Simulation summary

Within r²SCAN, O-deficient site (V_O) with added N close to the a-HfO2/a-In3GaZn2O8 interface (in the amorphous HfO2, 0.1 Å away from interface 1) (remark: one site in one model; shallow levels aren't counted; includes a wider rearrangement of the stack; a more oxidized form may be more stable) is found to have a stable charge state at the VBM of amorphous In3GaZn2O8 of 5 e.